Simulation summary

Formula	Case	Functional	Remark	Log10 of the net rate per site in s⁻¹, ignoring competing reactions (150 °C)	Log10 of the net rate per site in s⁻¹, ignoring competing reactions (250 °C)	Log10 of the net rate per site in s⁻¹, ignoring competing reactions (350 °C)	Log10 of the net rate per site in s⁻¹, ignoring competing reactions (450 °C)
methylated amorphous SiO2 as a model for SiOCH, with 2.8 Si–CH3 nm⁻² and 1.4 OH nm⁻²	reaction OH* + BuCCH → C6H9* + H2O (BuCCH = 1-hexyne), A = 1.45 nm², P = 10 Pa	transition-state theory on optB88-vdW//r2SCAN+rVV10	r2SCAN+rVV10 missed its lab check on sticking probabilities; one patch of a glass that a learned potential made; the slab may have a lower form; with estimated vibrations	-16.6	-13.6	-11.6	-10.1